Calculated properties

Within PET-OMat-S+D3(BJ) (machine-learned potential), the (110) surface of ScCo in Pm-3m (13.0 Å film) is found to have a surface energy of 2.17 J m⁻².
A (0001)-oriented surface of rhombohedral cobalt titanium oxide (CoTiO$_3$) in R$\bar{3}$ (4.6 Å thick) was studied in DFT (PBEsol), where its calculated band-gap energy equals 0.00 eV. In the lab, bulk CoTiO3 (R-3) shows a band gap of 2.2 eV.
Within HISS, a (100)-oriented surface of monoclinic Y$_2$RhSn intermetallic in P2$_1$/m (11.6 Å thick) is found to have a workfunction of 3.91 eV.
Within SCAN+rVV10, a neutral B-on-Mn antisite in SrB2MnO6 in R-3 (40-atom cell, from the pure elements) (remark: doubtful: it includes the strain energy of another functional's geometry) is found to have an E$_{form}$ of 3.23 eV.